According to PBEsol, Co4NiAl5 (P4/m) ((001) in-plane biaxial strain of -3.6%) has an atomic volume of 11 Å3/atom.